First-principles data

At the r2SCAN meta-GGA level, Sr₂AgF₇ (P2₁/c) shows a formation energy of -3.0 eV/atom.

At the r2SCAN+U level, Zn₂CoMnO₄ (Pm) shows a volume of 12 Å³/atom.

According to r2SCAN meta-GGA, Ca₄SnO₅ (P4/n) has a formation energy of -2.8 eV/atom.

At the r2SCAN meta-GGA level, NaAgSiF₆ (C2/m) shows a volume of 14 Å³/atom.

At the r2SCAN meta-GGA level, CaRu2Si (Pnma) shows a formation energy of -0.2 eV/atom.

According to r2SCAN+rVV10, Sr₂Hf₃S₈ (C2/m) has a shear modulus of 21 GPa and a Young's modulus of 56 GPa.

At the r2SCAN+U+rVV10 level, SrPb₃Fe₄O₄(BO₃)₄ (Pm) shows a bulk modulus of 103 GPa.

At the r2SCAN+rVV10 level, the (201) surface of C36N2S5 (C2) (remark: may be polar) shows a surface energy of 0.2 J/m2.

At the r2SCAN+rVV10 level, CuGa₂RhS₅ (P2₁/m) shows a formation energy of -0.7 eV/atom.

According to r2SCAN meta-GGA, MnCr₂VTe₆ (P3̄1c) has a volume of 26 Å³/atom.

At the r2SCAN meta-GGA level, C11b NbSi2 (I4/mmm) shows a density of 5.63 g/cm³, an energy above competing phases of 116 meV/atom, a cohesive energy of 5.68 eV/atom and a states at Fermi level of 0.28 per eV per atom. Experiment gives NbSi2 (CrSi2 type, P6222) a density of 5.65 g/cm³ (from lattice parameters).

At the r2SCAN+rVV10 level, Nd₃TiSb₅ (P6₃/mcm) (remark: 4f moments left out) shows a magnetic moment of 0.0 μB/atom.

According to r2SCAN+rVV10, InSb (indium antimonide) (Pa3̄) has a magnetic moment of 0.0 μB/atom.

According to r2SCAN meta-GGA, MnNb₂MoN₂ (P4mm) has a volume of 12 Å³/atom.

According to r2SCAN meta-GGA, SrGaO (P6₃/mmc) has a formation energy of -1.7 eV/atom.

At the r2SCAN+rVV10 level, Lu₂HgSiO₆ (P1̄) shows a density of 8.65 g/cm³, an energy above competing phases of -2 meV/atom and a cohesive energy of 6.21 eV/atom.

At the r2SCAN meta-GGA level, an AgAlF₅(100) slab (C2/c) shows a surface energy of 0.5 J/m2.

According to r2SCAN meta-GGA, ZnTi₂Te₄ (C2/m) has a volume of 25 Å³/atom.

At the HSE06 hybrid DFT level, NaAgFe₂S₄ (I4̄) shows a computed least direct gap of 2.26 eV.

According to r2SCAN+U, In₂TiF₆ (C2/m) has a volume of 17 Å³/atom.

According to r2SCAN+U+rVV10, InVI₃ (Pnma) has a volume of 34 Å³/atom.

At the r2SCAN meta-GGA level, Zr₂TiN₄ (Amm2) shows a density of 6.00 g/cm³, an energy above competing phases of 47 meV/atom, a cohesive energy of 6.76 eV/atom and a states at Fermi level of 0.03 per eV per atom.

According to the RPA on formation and cohesion (on r2SCAN's orbitals), anti-Ruddlesden–Popper Ba4As2O (I4/mmm) has a formation energy by the RPA of -1.74 eV per atom and a cohesive energy by the RPA of 3.93 eV per atom.

At the r2SCAN meta-GGA level, Ba₂SnMo₂N₄ (I4/mmm) shows a volume of 18 Å³/atom.

According to r2SCAN+U, DyCrGeO₅ (Pbam) has a spin polarisation of a current along its best direction of 0.00 %, a largest altermagnetic splitting of 0.00 eV, a mean altermagnetic splitting of 0.000 eV and a lead of the best altermagnetic order over the best other of -33.1 meV per magnetic atom.

According to r2SCAN+U, NbMoO₄ (Cmmm) has a magnetic moment of 0.0 μB/atom.

At the r2SCAN+U level, LaNi₂NO₅ (P1̄) shows a volume of 13 Å³/atom.

At the r2SCAN+DMFT at 600 K with a fixed double counting level, ordered Zr₀.₅Ti₀.₅MnGe (Pmc2₁) shows a magnetic ions' share of the states at the poorer edge of the gap by DMFT, taken as 0 if there is no gap or a wide band sets it of 0.00 %.

According to r2SCANh, LiIrS2 (P-3m1) has a formation energy of -0.9 eV/atom.

According to r2SCAN meta-GGA, ScTiPt₂ (I4/mmm) has a volume of 17 Å³/atom.

According to r2SCAN meta-GGA, MgSc₂ZrO₆ (R3) has a magnetic moment of 0.0 μB/atom.

According to r2SCAN+rVV10, LaMg₂MnGaP₄ (P2₁/m) has a largest atomic moment of 4.04 μB, a magnetisation of 0.00 T and a lead of parallel spins over the best other order of -86 meV per magnetic atom.